First-principles data

| Compound | Symmetry | experimental value | Functional | Calculated band gap [eV] |
|---|---|---|---|---|
| triclinic Ba7 F48 Ir8 Mg1 | P1, #1 | - | HSE06 | 1.91 |
| tetragonal Ga15 Ge1 Ir16 Os16 Ti16 | I4̄2m, #121 | - | r2SCAN | 0.00 |
| orthorhombic Mg3 S4 V1 | Cmmm, #65 | - | HSE06 | 2.89 |
| monoclinic As1 Ga16 In8 N23 | Pm, #6 | - | HSE06 | 1.71 |
| cubic Mg1 Pt2 Ti1 | Fm3̄m, #225 | - | PBEsol | 0.00 |
| MgPH | C2 | - | HSE06 | 2.87 |
| double perovskite Ba₂CdWO₆ | - | - | HSE06 | 4.57 |
| tetragonal Hf3 Ni4 Sb4 | I4̄2m, #121 | - | G0W0 with spin-orbit coupling | 1.02 |
| monoclinic K3 Ni2 O6 Ta1 | C2/m, #12 | - | r2SCAN+U | 3.62 |
| graphite (C) | P6₃/mmc, #194 | band gap 0.0 eV (graphite, 0 K) | r2SCAN+D4 | 0.00 |
| triclinic Ag6 As6 Gd1 Na1 O24 Sr4 | P1, #1 | - | HSE06 | 3.24 |
| rhombohedral Ir1 Ni13 O14 | R3̄, #148 | - | r2SCAN+U | 0.00 |